Computed values

formula	case	functional	B-Br bond length [Å]	B-B distance [Å]
gaseous B2Br4⁻	doublet, anion of: diboron tetrabromide	ωB97X-D3(BJ)	1.963	1.599